at 0 K, r2SCAN+D3 run on TiTeCl₃F₅ in Cm, No. 8 finished: largest clamped Pockels coefficient r = 22.39 pm/V, largest clamped n³r = 121.2 pm/V, largest clamped n³r over the permittivity along the field = 10.28 pm/V
r2SCAN+rVV10 run on suredaite (PbSnS₃) finished: formation energy = -0.6 eV/atom
r2SCAN+U run on NaAgCo₂O₄ in P3̄m1, No. 164, temperature: 300 finished: lattice thermal conductivity along c at 300 K by the Boltzmann equation in r2SCAN+U = 12.49 W/(m K)
DFT-r2SCAN run on ScZr2C3 in Immm finished: density = 5.62 g/cm³, energy above competing phases = 77 meV/atom, cohesive energy = 7.17 eV/atom, states at Fermi level = 0.34 per eV per atom
HSE06, of the electrons alone, at long wavelengths run on ZnTaNbO₆ in Pbcn, No. 60 finished: birefringence = 0.076, refractive index = 2.201
DFT-HSE06 run on ZnAlSbTe in R3m finished: volume = 29 Å³/atom
DFT-r2SCAN run on TiSnO4 in Pc, (010) surface finished: ionization energy = 7.4 eV
DFT-r2SCAN run on SnBi2Sb2 in P-3m1, (01-11) surface finished: work function = 4.2 eV
r2SCAN+rVV10 run on zinc-blende GaSb in F-43m finished: volume = 28 Å³/atom
r2SCANh run on MgMo2O4 in Fd-3m finished: computed band gap = 2.5 eV
DD-r2SCANH with spin-orbit coupling run on wurtzite AgBr finished: computed band gap = 3.3 eV; vs experiment: AgBr (rock-salt, Fm-3m): band gap = 2.7 eV
DFT-r2SCAN run on KErO₂ in R3̄m, No. 166 finished: formation energy = -3.1 eV/atom
r2SCAN+rVV10 run on BiAuTe(111) surface in C2/c, No. 15 finished: surface energy = 0.5 J/m2
DFT-r2SCAN run on NiGaGe in F-43m, spin-orbit: if heavy finished: logarithmic mean energy of the phonons that couple in r2SCAN, with any correction for spin-orbit coupling = 15.4 meV, London penetration depth without defects in r2SCAN, with any correction for spin-orbit coupling = 32 nm, coherence length without defects in r2SCAN, with any correction for spin-orbit coupling = 1274 nm, product of λ and the phonons' mean square energy in r2SCAN, with any correction for spin-orbit coupling = 158 meV²
r2SCAN+rVV10 run on IrZn₂ in Cmcm, No. 63 finished: plasma frequency along a = 4.13 eV, plasma frequency along b = 4.17 eV, plasma frequency along c = 6.95 eV, highest plasma frequency of any direction = 6.95 eV
DFT-PBEsol run on LiSrO in P4/nmm, (001) surface finished: surface energy = 0.5 J/m2
r2SCAN+rVV10 run on InSnS₂(101̄1) surface in R3̄m, No. 166 (remark: perhaps lowered by a distortion) finished: surface energy = 0.1 J/m2
DFT-HSE06 run on Ge2As3P in Pmm2 finished: formation energy = 0.0 eV/atom
DFT-r2SCAN run on GaAlGeSiAs2 in P3m1 finished: density = 4.30 g/cm³, energy above competing phases = 34 meV/atom, cohesive energy = 3.78 eV/atom
DFT-HSE06 run on ordered Sn₀.₂₅Ge₀.₅Si₀.₂₅ in I4̄2d, No. 122 finished: computed least direct gap = 1.06 eV
DFT-r2SCAN run on Nb₂Si₃As in P4mm, No. 99 finished: formation energy = -0.5 eV/atom
r2SCAN+rVV10 run on HfMo₂O₈ in R3̄m, No. 166 finished: volume = 20 Å³/atom
r2SCAN+U run on CaVO₃ in P1̄, No. 2 finished: lowest optical vibration at Γ = 183 cm⁻¹
Boltzmann equation in PET-MAD, on a structure that the potential relaxed and DFT didn't run on Li₁₂N₂Cl₃F₃ in Ia3̄d, No. 230, temperature: 300 finished: share of the lattice thermal conductivity that is tunnelling between modes at 300 K by the Boltzmann equation in a learned potential = 50.38 %, share of the heat-carrying phonons' scattering that is by four-phonon collisions at 300 K by the Boltzmann equation in a learned potential = 14.7 %, free path beyond which half of the heat is carried at 300 K by the Boltzmann equation in a learned potential = 9.6 nm, lattice thermal conductivity along a at 300 K by the Boltzmann equation in a learned potential = 1.58 W/(m K), lattice thermal conductivity along b at 300 K by the Boltzmann equation in a learned potential = 1.58 W/(m K), lattice thermal conductivity along c at 300 K by the Boltzmann equation in a learned potential = 1.58 W/(m K)